Relaxed structures from a DFT study of C on P's site at the P core of the 90° Shockley partial in InP (F-43m)

They can include metastable forms and reference structures, such as a clean host or a free molecule. Learned potentials proposed many of the starting structures, and made any amorphous part.

The defect in the dipole's cell (CIn288P287, charge -1), relaxed in r2SCAN:
576
Lattice="20.4103 -20.5032 0.021 22.9027 20.5032 -0.0398 0 0 16.707" pbc="T T T"
P 11.417 -10.665 0.025
P 21.135 -7.264 0.002
P 28.305 -7.262 0
In 8.95 -6.369 0.016
In 23.545 -6.398 -0.001
In 30.704 -6.418 0.021
P 30.786 -3.854 0.006
P 8.849 -3.813 0.015
P 23.697 -3.837 -0.005
In 3.959 -2.982 0.006
In 18.931 -2.985 -0.004
P 19.37 -0.451 -0.009
In 1.097 0.426 0.001
In 8.181 0.405 0.035
P 22.088 2.992 -0.011
In 17.384 3.903 -0.006
In 24.512 3.861 -0.015
P 31.909 6.296 0.016
P 17.445 6.447 0.004
P 24.612 6.418 -0.007
In 19.838 7.285 -0.005
In 27.04 7.253 -0.008
In 34.298 7.252 -0.015
P 12.647 9.793 -0.016
P 19.842 9.837 0.002
P 27.059 9.819 -0.007
In 15.04 10.635 0.03
In 22.239 10.694 -0.01
In 29.482 10.671 0.007
P 29.441 13.238 -0.014
P 22.18 13.253 -0.017
In 17.38 14.048 -0.01
In 24.586 14.103 -0.022
P 3.523 -0.443 0.066
P 15 13.183 0.085
In 14.549 0.595 0.195
In 33.18 -3.014 0.264
P 33.924 -0.544 0.835
In 12.057 0.595 1.461
P 35.982 -0.603 1.724
P 12.752 -3.719 1.928
In 12.671 -6.299 2.03
P 30.056 -0.493 2.002
In 25.401 0.45 1.985
In 40.823 0.452 2.028
P 11.428 3.04 2.012
In 28.23 3.81 2.032
In 6.751 3.894 2.031
In 13.791 3.943 2.046
In 9.064 7.281 2.028
In 23.214 17.512 2.046
P 22.822 20.058 2.042
P 17.598 -17.503 2.075
In 20.013 -16.651 2.089
P 19.905 -14.096 2.091
P 27.081 -14.061 2.066
In 15.017 -13.27 2.099
In 22.312 -13.244 2.09
P 15.034 -10.687 2.094
P 22.283 -10.686 2.087
P 29.448 -10.679 2.076
In 31.858 -9.894 2.086
In 10.215 -9.768 2.116
In 17.459 -9.826 2.095
In 24.682 -9.822 2.087
P 31.842 -7.356 2.091
P 17.517 -7.257 2.099
P 24.72 -7.267 2.085
P 10.23 -7.178 2.104
In 19.943 -6.404 2.092
In 27.12 -6.42 2.083
P 27.229 -3.862 2.074
P 5.219 -3.821 2.106
P 20.101 -3.842 2.096
In 36.495 -3.113 2.091
In 22.527 -2.964 2.079
In 29.624 -3.029 2.089
In 7.642 -2.917 2.141
In 15.28 -2.927 2.058
P 15.91 -0.44 2.116
P 22.956 -0.425 2.056
In 4.775 0.428 2.13
In 18.285 0.427 2.107
P 4.387 2.975 2.07
P 18.517 2.985 2.082
P 25.751 2.993 2.052
In 35.537 3.704 2.082
In 20.913 3.855 2.082
P 35.503 6.313 2.066
P 21.013 6.413 2.085
P 28.261 6.38 2.075
P 13.843 6.478 2.08
In 30.706 7.194 2.103
In 16.248 7.267 2.093
In 23.417 7.278 2.082
P 16.244 9.814 2.113
P 23.44 9.838 2.081
P 30.716 9.791 2.089
In 18.634 10.671 2.09
In 25.854 10.691 2.08
P 18.577 13.224 2.087
P 25.811 13.255 2.071
In 20.965 14.091 2.073
In 28.229 14.12 2.077
P 20.825 16.647 2.051
In 34.216 -6.511 2.213
P 33.033 2.887 2.204
P 7.231 -0.378 2.252
P 34.145 -3.971 2.386
In 32.372 0.418 2.634
P 12.321 -0.418 3.854
In 28.84 0.431 4.033
In 37.064 0.433 3.977
In 11.643 -2.884 4.088
P 26.452 -0.437 4.128
P 39.551 -0.433 4.053
In 1.121 0.432 4.146
P 14.93 2.975 4.12
P 7.873 3.105 4.142
In 39.281 3.838 4.13
In 10.266 3.938 4.11
In 24.536 3.853 4.145
P 10.256 6.481 4.118
P 24.43 16.646 4.139
In 19.626 17.532 4.128
P 21.216 -17.519 4.176
In 23.618 -16.663 4.181
P 16.272 -14.104 4.18
P 23.502 -14.108 4.178
In 25.897 -13.253 4.171
In 18.691 -13.248 4.179
P 11.422 -10.681 4.197
P 18.675 -10.687 4.178
P 25.852 -10.7 4.174
In 28.249 -9.872 4.168
In 13.833 -9.768 4.173
In 21.088 -9.832 4.176
P 21.14 -7.272 4.175
P 28.247 -7.33 4.173
P 13.86 -7.182 4.152
In 30.659 -6.587 4.185
In 16.31 -6.364 4.183
In 23.544 -6.401 4.171
In 9.029 -6.24 4.195
P 30.638 -4.065 4.164
P 37.689 -3.892 4.191
P 16.433 -3.8 4.19
P 23.688 -3.845 4.166
P 9.063 -3.632 4.2
In 3.933 -2.995 4.184
In 18.902 -2.963 4.178
In 26.094 -2.982 4.16
P 3.527 -0.451 4.173
P 19.37 -0.431 4.234
In 14.719 0.401 4.193
In 21.802 0.44 4.174
P 29.373 2.947 4.18
P 22.109 2.991 4.162
P 36.846 2.975 4.157
In 17.321 3.833 4.163
P 31.888 6.345 4.243
P 17.413 6.393 4.179
P 24.63 6.417 4.162
In 34.316 7.231 4.161
In 12.654 7.291 4.168
In 19.81 7.252 4.172
In 27.054 7.268 4.161
P 12.64 9.831 4.173
P 19.828 9.81 4.174
P 27.087 9.841 4.163
In 15.047 10.626 4.207
In 22.226 10.677 4.17
In 29.514 10.713 4.169
P 22.17 13.235 4.161
P 29.511 13.3 4.157
In 17.385 14.056 4.182
In 24.575 14.09 4.156
In 31.871 3.764 4.304
P 15.017 13.166 4.254
In 8.355 0.585 4.382
In 32.924 -3.112 4.482
P 32.253 -0.628 5.122
In 10.842 0.587 5.651
P 30.176 -0.629 5.948
P 36.118 -0.497 6.132
In 40.807 0.434 6.143
In 29.584 -3.122 6.238
In 25.369 0.461 6.246
P 11.433 3.037 6.174
In 20.91 3.841 6.249
In 13.825 3.858 6.222
In 28.154 3.85 6.248
P 13.837 6.416 6.238
In 9.064 7.275 6.22
P 25.802 13.235 6.243
In 20.966 14.096 6.246
In 28.22 14.091 6.242
P 20.824 16.655 6.221
In 23.214 17.522 6.225
P 22.84 20.072 6.192
P 17.596 -17.516 6.263
In 20.012 -16.663 6.267
P 19.898 -14.104 6.271
P 27.079 -14.068 6.274
In 22.306 -13.253 6.269
In 15.069 -13.225 6.271
P 15.051 -10.656 6.258
P 22.275 -10.693 6.268
P 29.448 -10.681 6.26
In 31.851 -9.876 6.287
In 10.221 -9.772 6.285
In 17.477 -9.815 6.265
In 24.674 -9.83 6.259
P 17.529 -7.254 6.257
P 24.706 -7.276 6.263
P 31.841 -7.336 6.298
P 10.231 -7.182 6.28
In 19.953 -6.403 6.262
In 27.108 -6.448 6.264
In 12.67 -6.3 6.265
P 5.198 -3.855 6.263
P 27.19 -3.895 6.261
P 20.108 -3.847 6.255
P 12.741 -3.714 6.27
In 22.531 -2.974 6.257
In 36.499 -3.042 6.271
In 7.608 -2.925 6.265
In 15.249 -2.911 6.301
P 6.984 -0.436 6.315
P 22.96 -0.436 6.262
In 4.614 0.421 6.296
In 18.128 0.435 6.307
P 4.373 2.98 6.258
P 18.499 2.981 6.254
P 25.709 3.004 6.255
In 35.633 3.842 6.287
In 6.749 3.884 6.257
P 21.009 6.404 6.257
P 28.244 6.41 6.266
P 35.556 6.404 6.259
In 16.232 7.251 6.268
In 23.417 7.262 6.252
In 30.678 7.253 6.312
P 16.238 9.801 6.293
P 23.438 9.824 6.255
P 30.707 9.83 6.274
In 18.633 10.654 6.263
In 25.854 10.673 6.254
P 18.585 13.206 6.261
In 34.232 -6.522 6.364
P 15.665 -0.374 6.416
P 33.214 2.942 6.443
P 34.183 -3.981 6.481
In 33.839 0.467 6.822
P 10.571 -0.436 8.029
In 29.139 0.436 8.195
In 37.35 0.407 8.17
In 25.89 -13.204 8.347
P 25.87 -10.654 8.35
In 28.275 -9.82 8.346
P 13.893 -7.23 8.329
P 16.486 -3.841 8.346
P 23.696 -3.837 8.349
In 26.104 -2.956 8.343
In 11.267 -2.905 8.261
P 39.738 -0.452 8.278
P 19.371 -0.45 8.345
P 26.648 -0.431 8.261
In 21.776 0.444 8.33
P 7.93 2.981 8.322
P 22.093 2.992 8.345
P 29.41 2.975 8.321
P 15.009 3.108 8.333
In 10.292 3.893 8.274
In 17.386 3.903 8.346
In 39.286 3.852 8.329
P 10.254 6.441 8.3
In 12.656 7.25 8.325
In 19.839 7.286 8.348
P 12.647 9.792 8.339
In 22.239 10.693 8.343
P 29.442 13.232 8.343
P 22.178 13.252 8.337
In 17.386 14.033 8.348
In 24.586 14.101 8.331
P 24.447 16.659 8.314
In 19.631 17.497 8.32
P 21.205 -17.522 8.363
In 23.604 -16.661 8.364
P 16.275 -14.091 8.366
P 23.506 -14.101 8.358
In 18.694 -13.239 8.362
P 11.417 -10.671 8.38
P 18.673 -10.677 8.359
In 13.841 -9.802 8.355
In 21.087 -9.824 8.356
P 21.137 -7.263 8.356
P 28.301 -7.266 8.354
In 8.95 -6.371 8.372
In 16.333 -6.395 8.351
In 23.546 -6.398 8.354
In 30.7 -6.427 8.376
P 30.778 -3.863 8.363
P 37.684 -3.924 8.35
P 8.848 -3.814 8.368
In 3.958 -2.983 8.359
In 18.932 -2.984 8.35
P 3.523 -0.444 8.419
In 1.096 0.426 8.356
In 8.18 0.404 8.387
P 36.876 2.938 8.353
In 24.519 3.862 8.35
P 17.446 6.448 8.355
P 24.613 6.418 8.351
P 31.892 6.352 8.404
In 34.313 7.244 8.36
In 27.039 7.253 8.365
P 19.841 9.838 8.355
P 27.06 9.817 8.352
In 15.04 10.632 8.384
In 29.485 10.663 8.374
P 15 13.18 8.44
In 14.549 0.595 8.548
In 31.889 3.773 8.515
In 33.181 -3.077 8.64
P 33.921 -0.61 9.253
In 12.057 0.595 9.814
P 35.993 -0.617 10.098
P 12.752 -3.72 10.282
In 25.399 0.45 10.348
P 19.905 -14.096 10.449
P 27.08 -14.061 10.419
In 22.312 -13.244 10.445
P 15.033 -10.69 10.449
P 22.283 -10.686 10.442
P 29.448 -10.68 10.43
In 31.858 -9.896 10.441
In 17.458 -9.827 10.45
In 24.682 -9.822 10.442
P 31.843 -7.357 10.446
P 24.72 -7.267 10.44
In 19.942 -6.405 10.446
In 27.12 -6.42 10.438
In 12.67 -6.3 10.385
P 27.228 -3.863 10.429
In 22.526 -2.965 10.434
In 29.623 -3.029 10.449
In 15.28 -2.928 10.412
P 30.045 -0.493 10.365
P 22.955 -0.425 10.412
In 40.83 0.453 10.396
P 4.386 2.975 10.425
P 11.428 3.04 10.364
P 18.516 2.985 10.435
P 25.749 2.993 10.426
In 6.751 3.894 10.384
In 13.791 3.943 10.399
In 20.912 3.855 10.436
P 35.502 6.307 10.435
P 21.012 6.414 10.438
P 28.261 6.377 10.448
P 13.843 6.477 10.434
In 9.063 7.281 10.382
In 16.249 7.266 10.445
In 23.416 7.278 10.44
P 23.439 9.839 10.436
In 18.634 10.67 10.447
In 25.853 10.691 10.438
P 18.577 13.223 10.45
P 25.81 13.255 10.425
In 20.966 14.089 10.429
In 28.228 14.12 10.431
P 20.827 16.645 10.412
In 23.215 17.512 10.402
P 22.827 20.058 10.4
P 17.598 -17.503 10.461
In 20.013 -16.652 10.455
In 15.015 -13.273 10.457
In 10.213 -9.771 10.475
P 17.516 -7.258 10.453
P 10.229 -7.181 10.458
P 5.218 -3.821 10.459
P 20.1 -3.843 10.45
In 36.506 -3.126 10.453
In 7.641 -2.917 10.495
P 15.91 -0.44 10.47
In 4.775 0.428 10.484
In 18.284 0.427 10.46
In 35.542 3.696 10.453
In 28.228 3.806 10.472
In 30.709 7.186 10.53
P 16.245 9.812 10.467
P 30.715 9.785 10.463
In 34.221 -6.526 10.576
P 7.23 -0.378 10.606
P 33.039 2.893 10.678
P 34.158 -3.988 10.766
In 32.348 0.423 11.015
P 12.321 -0.418 12.207
In 11.643 -2.884 12.441
P 39.543 -0.431 12.411
In 37.057 0.447 12.37
In 28.832 0.456 12.401
P 21.219 -17.519 12.537
In 23.62 -16.662 12.537
P 16.263 -14.11 12.537
P 23.503 -14.107 12.533
In 18.682 -13.254 12.535
In 25.898 -13.251 12.525
P 18.671 -10.692 12.532
P 25.854 -10.698 12.528
In 28.251 -9.868 12.522
In 13.829 -9.775 12.53
In 21.084 -9.834 12.53
P 21.138 -7.275 12.528
P 28.252 -7.325 12.527
P 13.859 -7.187 12.506
In 30.664 -6.577 12.54
In 16.308 -6.367 12.537
In 23.543 -6.403 12.525
In 9.029 -6.239 12.548
P 30.651 -4.053 12.52
P 16.432 -3.802 12.544
P 23.688 -3.847 12.52
In 3.933 -2.993 12.538
In 18.9 -2.964 12.532
In 26.094 -2.982 12.515
P 3.529 -0.45 12.528
P 26.452 -0.439 12.485
In 1.123 0.432 12.505
In 14.718 0.401 12.546
In 21.8 0.439 12.53
P 14.929 2.975 12.472
P 22.102 2.99 12.518
P 7.874 3.105 12.494
In 17.319 3.833 12.516
In 39.228 3.83 12.503
In 10.267 3.938 12.463
In 24.527 3.853 12.51
P 17.412 6.393 12.533
P 24.627 6.418 12.52
P 10.257 6.481 12.472
In 34.291 7.225 12.534
In 12.654 7.29 12.521
In 19.808 7.253 12.526
In 27.054 7.268 12.531
P 12.641 9.83 12.527
P 19.827 9.81 12.53
P 27.085 9.842 12.52
In 22.224 10.678 12.524
In 29.511 10.72 12.531
P 22.17 13.236 12.517
P 29.51 13.306 12.512
In 17.384 14.064 12.544
In 24.574 14.091 12.51
P 24.431 16.647 12.495
In 19.623 17.536 12.487
P 11.419 -10.686 12.551
P 37.684 -3.883 12.565
P 9.063 -3.631 12.552
P 19.368 -0.433 12.588
P 29.466 2.939 12.567
P 36.784 2.981 12.564
P 31.906 6.251 12.629
In 15.049 10.62 12.563
P 15.021 13.159 12.616
In 8.356 0.585 12.735
In 32.931 -3.082 12.851
In 32.082 3.625 12.985
P 32.258 -0.592 13.506
In 10.843 0.588 14.004
P 30.169 -0.629 14.3
P 36.015 -0.45 14.485
In 40.801 0.436 14.5
P 11.433 3.037 14.528
P 22.835 20.074 14.547
P 17.582 -17.515 14.617
In 20 -16.663 14.621
P 19.895 -14.105 14.625
P 27.08 -14.067 14.627
In 15.036 -13.256 14.624
In 22.304 -13.254 14.622
P 15.041 -10.678 14.612
P 22.274 -10.694 14.621
P 29.449 -10.68 14.613
In 31.852 -9.873 14.641
In 10.217 -9.771 14.636
In 17.465 -9.826 14.618
In 24.673 -9.83 14.613
P 17.525 -7.263 14.61
P 24.707 -7.276 14.616
P 10.23 -7.181 14.633
In 19.949 -6.407 14.615
In 27.109 -6.448 14.618
In 12.67 -6.301 14.618
P 20.106 -3.851 14.608
P 27.192 -3.896 14.614
P 5.198 -3.85 14.616
P 12.741 -3.715 14.623
In 29.585 -3.117 14.593
In 22.53 -2.975 14.611
In 36.471 -2.99 14.624
In 7.609 -2.923 14.618
P 22.96 -0.438 14.616
In 25.369 0.463 14.601
P 4.377 2.981 14.611
P 18.493 2.98 14.608
P 25.716 3.004 14.607
In 20.902 3.841 14.603
In 28.177 3.827 14.594
In 6.752 3.885 14.61
In 13.824 3.858 14.575
P 13.837 6.416 14.592
P 21.006 6.403 14.611
P 28.257 6.398 14.618
P 35.526 6.366 14.613
In 16.232 7.249 14.623
In 9.065 7.276 14.573
In 23.413 7.264 14.605
P 16.24 9.799 14.65
P 23.436 9.826 14.609
P 30.707 9.824 14.624
In 18.633 10.656 14.618
In 25.851 10.677 14.606
P 18.586 13.208 14.618
P 25.801 13.239 14.597
In 20.966 14.099 14.601
In 28.218 14.098 14.595
P 20.823 16.658 14.578
In 23.212 17.524 14.58
P 31.841 -7.334 14.652
In 34.231 -6.518 14.719
In 15.248 -2.911 14.654
P 6.986 -0.434 14.669
In 4.616 0.422 14.651
In 18.126 0.433 14.661
In 35.345 3.784 14.665
In 30.701 7.242 14.655
P 34.179 -3.979 14.839
P 15.663 -0.374 14.77
C 33.259 2.951 14.814
In 33.763 0.787 15.114
P 10.572 -0.435 16.382
In 37.317 0.427 16.493
In 29.144 0.451 16.537
In 11.268 -2.904 16.613
P 26.653 -0.432 16.613
P 39.71 -0.444 16.624
P 29.491 2.976 16.635
In 32.075 3.682 16.573
In 10.293 3.893 16.628
P 21.208 -17.522 16.709
In 23.606 -16.66 16.715
P 16.267 -14.094 16.716
P 23.507 -14.1 16.71
In 18.686 -13.243 16.714
In 25.891 -13.203 16.7
P 18.67 -10.68 16.711
P 25.872 -10.653 16.703
In 13.84 -9.804 16.705
In 21.084 -9.826 16.709
In 28.277 -9.817 16.699
P 13.894 -7.231 16.682
In 16.333 -6.396 16.703
P 37.67 -3.906 16.692
P 16.485 -3.842 16.699
In 26.105 -2.956 16.695
In 21.775 0.443 16.682
P 7.932 2.982 16.676
P 36.817 2.952 16.667
P 15.007 3.109 16.688
In 39.236 3.848 16.664
P 10.255 6.442 16.654
In 12.656 7.251 16.679
P 24.448 16.66 16.667
In 19.619 17.506 16.67
